Computed values

r2SCAN+rVV10 gives Cs2RbAs (space group P63/mmc) a distance to the next valence band of 0.10 eV.